Calculated properties

K2SO4 (dipotassium sulfate) (No. 139) was studied in DFT (r2SCAN), where its calculated lowest direct band-gap energy E_dir equals 1.536 eV.

Sr3Al2O6 (tristrontium aluminate) (No. 139) was studied in hybrid DFT (HSE06), where its CBM effective mass equals 0.59 m_0.

Within hybrid DFT (HSE06), CaAs2 (P21/m) is found to have a formation energy of -0.8 eV atom⁻¹.

ZnCdHg2S4 (No. 82) was studied in DFT (r2SCAN), where its formation energy equals -0.6 eV atom⁻¹.

WCo4Al3 (No. 139) was studied in PBEsol+DMFT, where its highest long-lived on-site d-electron moment in the paramagnetic (PM) phase equals 0.401 μ_B, its largest equal-time local magnetic moment of any d shell equals 1.411 μ_B and its quasiparticle mass enhancement equals 1.728.

NaO3 (sodium ozonide) (No. 4) was studied in MS1 (remark: doubtful: it includes the strain energy of another functional's geometry), where its formation energy equals -0.5 eV atom⁻¹.

Within DFT (r2SCAN), ScNbO4 (scandium orthoniobate) (No. 12) (ε_biax = +2.4% in the (001) plane) is found to have a cell volume per atom of 14 Å3/atom.

Within SCAN, NaZnIrH6 (F-43m) (remark: doubtful) is found to have a CBM effective mass of 0.67 m_0.

Within DFT (PBEsol), CsRbH4N2 (Pm) (remark: without LO-TO splitting) is found to have a highest optical phonon frequency at Γ of 3347 cm^-1.

BaSnV2O8 (No. 164) was studied in BEEF-vdW, where its CBM effective mass equals 3.00 m_0.

Within DFT-LDA, NaSr2O6I (No. 148) is found to have a CBM effective mass of 0.62 m_0.

La2PtAu (No. 160) was studied in hybrid DFT (HSE06) (remark: without LO-TO splitting), where its highest optical phonon frequency at Γ equals 133 cm^-1.